formula & system & functional & sum of IAO charges on the outer-shell water molecules [e] \\
\hline
[In(CH4N2S)(H2O)5]³⁺(aq) & octahedral, singlet, ligand bound by 1 S; ligand, in any protonation state: thiourea & ωB97M-V/SMD//B3LYP-D4 with 12 explicit outer waters & 0.86 \\